a single Mn adatom on monolayer MoS2 under 3% of biaxial tension; r²SCAN+rVV10 (remark: may depend on the cell and k-mesh; functionals disagree on its spin); distance to the nearest S atom (at the easiest hop's saddle) 2.48 Å; height above the clean surface's outermost atom (at the easiest hop's saddle) 1.80 Å; Bader charge (at the easiest hop's saddle) 0.81 e; magnitude of its Hirshfeld spin moment (at the easiest hop's saddle) 5.48 μB